crystal & space group & system & functional & remark & result \\
\hline
monoclinic InGaZnO$_4$ & P2/m & magnesium substituting for zinc, row-ordered Ga/Zn, charge state 0 & r2SCAN & such values missed their lab check, which had only other elements & initial-state E$_B$(defective) − E$_B$(pristine) for Ga 2p, averaged over 2 atoms 3.1 Å from the defect center 0.05 eV; Zn 2p initial-state CLS (binding-energy scale, perfect-crystal reference) of one atom at a distance of 3.2 Å from the defect centre 0.05 eV; initial-state E$_B$(defective) − E$_B$(pristine) for Zn 2p, averaged over 2 atoms 3.3 Å from the defect center 0.00 eV; initial-state E$_B$(defective) − E$_B$(pristine) for Ga 2p, averaged over 4 atoms 3.3 Å from the defect center -0.02 eV; In 3d initial-state CLS (binding-energy scale, perfect-crystal reference) of one atom at a distance of 3.6 Å from the defect centre -0.01 eV \\
beta-Ga2O3 & C2/m & C on O's site next to interstitial H, charge +1, on the O site with 3 Ga at 1.84 to 1.94 Å & r2SCAN & such values missed their lab check, which had only other elements & Ga 2p initial-state CLS (binding-energy scale, perfect-crystal reference) of one atom at a distance of 1.4 Å from the defect centre 0.45 eV; Ga 2p initial-state CLS (binding-energy scale, perfect-crystal reference) of one atom at a distance of 2.2 Å from the defect centre 0.97 eV; Ga 2p binding energy shift from the defect-free crystal in the initial-state approximation, for one atom 2.7 Å from the defect centre (lower value of 2 site types at this distance) 0.06 eV; Ga 2p BE shift vs. defect-free bulk in the initial-state approximation (single atom 2.7 Å from the defect centre, higher-valued of 2 environments at this distance) 0.49 eV; Ga 2p binding energy shift from the defect-free crystal in the initial-state approximation, for one atom 3.2 Å from the defect centre (lower value of 2 site types at this distance) 0.44 eV; Ga 2p BE shift vs. defect-free bulk in the initial-state approximation (single atom 3.2 Å from the defect centre, higher-valued of 2 environments at this distance) 0.62 eV \\
α-GaN & - & selenium substituting for nitrogen, q = +1 & r2SCAN & such values missed their lab check, which had only other elements & initial-state E$_B$(defective) − E$_B$(pristine) for Ga 2p, averaged over 4 atoms 2.3 Å from the defect center 0.84 eV; Ga 2p initial-state CLS (binding-energy scale, perfect-crystal reference) of one atom at a distance of 3.3 Å from the defect centre 0.52 eV \\
ZB GaAs & - & arsenic-site vacancy, q = +1 & r2SCAN & such values missed their lab check, which had only other elements; one k-point can split like atoms by about 0.3 eV & initial-state E$_B$(defective) − E$_B$(pristine) for Ga 2p, averaged over 2 atoms 2.0 Å from the defect center 0.63 eV; Ga 2p initial-state CLS (binding-energy scale, perfect-crystal reference) of one atom at a distance of 2.8 Å from the defect centre 0.83 eV; Ga 2p initial-state CLS (binding-energy scale, perfect-crystal reference) of one atom at a distance of 2.9 Å from the defect centre 0.89 eV \\